DFT results

compound & case & functional & remark & log10 of the relative uptake rate on Ru(0001) versus HfO2 at 150 °C & log10 of the relative uptake rate on Ru(0001) versus HfO2 at 250 °C & log10 of the relative uptake rate on Ru(0001) versus HfO2 at 350 °C \\
\hline
bare Ru(0001) versus amorphous HfO2 with 6.7 OH per nm² & initial uptake of (cyclopentadienyl)tris(dimethylamido)hafnium after the inhibitor bis(dimethylamino)dimethylsilane (100 Pa; a layer with a one-molecule gap in each cell wherever it stays), precursor at 10 Pa & transition-state theory on r²SCAN+rVV10 (no better than guessing on published processes) & this method missed its lab check on sticking probabilities; first steps on ideal surfaces, not a film's selectivity; one patch of a glass that a learned potential made; this approach missed its lab check on selectivity; uptake on HfO2 is rough; uptake on Ru(0001) may be too high & 0.8 & 2.7 & 3.8 \\